DFT results

When Li10Mg3Zn7N10 (C222) is calculated with hybrid DFT (HSE06), the calculated least direct gap is 2.45 eV.
We ran DFT (r2SCAN) on Y2(AsO4)(PO4) (I-4m2) and found that its electronic permittivity by r2SCAN is 3.22.
We ran hybrid DFT (HSE06) on ZrMgN2 (P3m1, no. 156) and found that its calculated least direct gap is 4.15 eV and its calculated band gap with spin-orbit coupling is 3.28 eV.
When a (001)-oriented Au2Ag3Sr surface (P4/nmm, no. 129) is calculated with r2SCAN+rVV10, the work function is 3.1 eV.
When the (001) surface of HgV2TeO8 (P21/c) (on: cation) is calculated with DFT (r2SCAN), the adsorption energy of NH3 on a metal or metalloid ion is -1.26 eV.
When IrSnBr5 (P2_12_12_1, no. 19) (without spin polarization) is calculated with DFT (r2SCAN), the density is 4.59 g/cm³ and the cohesive energy is 3.04 eV/atom.
When a (11-22)-oriented V2Hf surface (P6_3/mmc, no. 194) is calculated with DFT (r2SCAN), the work function is 3.8 eV.
We ran DFT (r2SCAN) on Nb9B2N8 (P-6m2) and found that its formation energy is -1.2 eV/atom.